Ag2Au3Mg2 (C2/m) was studied in r2SCAN, where its mean ε2 over 800–2500 nm (interband only, no Drude term) equals 48.
Ag6AlAu2 (C2/m) was studied in r2SCAN, where its mean ε2 over 800–2500 nm (interband only, no Drude term) equals 33.
Within r2SCAN, TaNbGa2 (Pmc21) is found to have a mean ε2 over 800–2500 nm (interband only, no Drude term) of 37.
Within r2SCAN, CuPt4Sn (C2/m) is found to have a mean ε2 over 800–2500 nm (interband only, no Drude term) of 35.